Computed values

HSE06-D3(BJ)//r2SCAN+rVV10 run on OH-terminated amorphous SiO2 (4.1 OH nm⁻²), reaction O-H* + Hf(NMe2)4 → O-Hf(NMe2)3* + HNMe2 (Hf(NMe2)4 = tetrakis(dimethylamido)hafnium) at a full inhibitor layer of butanoic acid (bound by nPrCOOH + OH* → C4H7O2* + H2O; 3.4 per nm²), less one molecule per cell,, 1.45 nm² cell (remark: not checked against measurements; one patch of a glass that a learned potential made; the slab has a lower form) finished: adsorbed-product state energy with respect to the isolated reactants = -2.76 eV, overall reaction energy, separated reactants to separated products = -1.89 eV
DFT-r2SCAN run on am-InGaZnO4, O atom (bonded to 2 In and 2 Zn; 2.76 Å from the defect) at an O vacancy holding two H (charge +2; as one H on metal and a hydroxyl; the missing O was bonded to 3 In and 1 Ga; nearest metals In at 2.1 Å, In at 2.2 Å, Ga at 2.3 Å, In at 2.4 Å and Ga at 3.4 Å) (remark: not checked against measurements; a learned potential made the glass; without the cell's charged background, about 0.2 eV higher per unit of positive charge; with the core hole its sign may differ) finished: initial-state O 1s core-level shift (CLS) from the mean O binding energy in the defect-free film = -0.28 eV, initial-state O 1s core-level binding energy shift relative to the same atom in the defect-free structure = 0.28 eV
DFT-HSE06 run on monoclinic hafnium(IV) oxide (P2_1/c), P replacing O (P_{O}), on the O site with 3 Hf neighbours at a mean 2.08 Å, net spin 1 μB at charge +2 and 0 μB at charge +1, in a metastable form at charge +1 (remark: it has rearranged away from the named sites; one charge is never the lowest (negative U); such energies were too low in their lab check) finished: vertical emission energy for radiative electron capture at charge state +2 = 2.09 eV, vertical defect-to-conduction-band transition energy, initial charge +1 = 4.04 eV
HSE06 ΔSCF on r2SCAN+rVV10 geometries run on clean Si(100)-p(2×2) surface with asymmetric dimers, C atom (bonded to H and 2 C; one of 2 alike) of intact adsorbed benzene, coverage 0.85 per nm² (remark: not checked against measurements) finished: core-level C 1s binding-energy shift (relative to C bonded to H and 2 C in gaseous C6H6) = -1.27 eV